The (100) surface plane of RhCoP (P4/nmm) (8.8 Å film) was studied in HSE06 hybrid DFT, where its calculated band gap equals 0.0 eV. Within r2SCAN+rVV10, the (112̄0) surface plane of LaNiCu₂ (R3m) (6.2 Å film) is found to have a calculated band gap of 0.0 eV. Pt₇Ag₅ (C2/m) was studied in HSE06 hybrid DFT, where its calculated band gap equals 0.0 eV. Within LMBJ, InSO₃H (P1̄) is found to have a calculated band gap of 3.9 eV. Within MS-B86bl, Ba₂SrAl₂SnO₉ (P3̄m1) is found to have a calculated band gap of 0.0 eV. Within HSE12, CaAu3Zn3 (P63/m) is found to have a calculated band gap of 0.0 eV. Within DFT (PBEsol), TaMo (P4mm) is found to have a calculated band gap of 0.0 eV. Within HSE06 hybrid DFT, the (100) surface plane of KAgSe (P4/nmm) (13.3 Å film) is found to have a calculated band gap of 1.4 eV.